Simulation summary

Task: estimate the SCAN result for MnCoAs₄ (P2/m).
Answer: N(E) within ~0.4 eV of EF 0.396 states/eV per atom, degree of spin polarisation around EF -32.26 % and max. atomic spin moment ms 1.901 μB

Q: What does PBE give for ZrTiSiGe (Pm) (1 + 1 superlattice)?
A: The N(E) within ~0.4 eV of EF is 0.388 states/eV per atom.

Q: What does PBEsol give for B2 CrFe (1 + 1 superlattice)?
A: The N(E) within ~0.4 eV of EF is 1.548 states/eV per atom, the degree of spin polarisation around EF is 57.07 %, the max. atomic spin moment ms is 1.181 μB, the direction-averaged ωp is 5.827 eV, the (ρλ)_avg over directions is 4.901 10⁻¹⁶ Ω m² and the Hill-averaged shear modulus GH is 55.52 GPa.

Task: estimate the LDA result for Ti₄CN (I4̄m2).
Answer: N(E) within ~0.4 eV of EF 0.595 states/eV per atom

Q: What does LDA give for Nb₂Mo₃W₃ (R3̄m) (2 + 2 superlattice)?
A: The N(E) within ~0.4 eV of EF is 0.464 states/eV per atom.

Q: What does revPBE give for TaVNb₂C₂N₂ (Pm) (1 + 1 superlattice)?
A: The N(E) within ~0.4 eV of EF is 0.562 states/eV per atom.

Q: What does LDA give for TiGeSi (F222)?
A: The N(E) within ~0.4 eV of EF is 0.373 states/eV per atom.

Task: estimate the PBE+D3 result for Li₂InAs (P4/mmm).
Answer: N(E) within ~0.4 eV of EF 0.304 states/eV per atom

Task: estimate the PBEsol result for TaInS₂ (P6̄m2).
Answer: N(E) within ~0.4 eV of EF 0.328 states/eV per atom

Task: estimate the PBEsol result for Ni₂AgCuSn₄ (P2/m).
Answer: N(E) within ~0.4 eV of EF 0.421 states/eV per atom

Task: estimate the r²SCAN result for full-Heusler Co₂MnSb.
Answer: N(E) within ~0.4 eV of EF 0.214 states/eV per atom, degree of spin polarisation around EF 87.92 % and max. atomic spin moment ms 3.660 μB

Task: estimate the SCAN result for Mn₆Hg₂CN (P4/mmm).
Answer: N(E) within ~0.4 eV of EF 0.359 states/eV per atom, degree of spin polarisation around EF -24.82 % and max. atomic spin moment ms 3.587 μB

Task: estimate the AM05 result for TaWMo₄ (Cmmm) (1 + 1 superlattice).
Answer: N(E) within ~0.4 eV of EF 0.534 states/eV per atom

Task: estimate the PBE result for NbTiN₂ (P3̄m1).
Answer: N(E) within ~0.4 eV of EF 0.620 states/eV per atom

Task: estimate the PBEsol result for Hf2PtAl (Pmmm).
Answer: N(E) within ~0.4 eV of EF 0.828 states/eV per atom

Q: What does PBE give for Ba2TaSnO6 (P4/mmm) (2 + 2 superlattice)?
A: The N(E) within ~0.4 eV of EF is 0.155 states/eV per atom.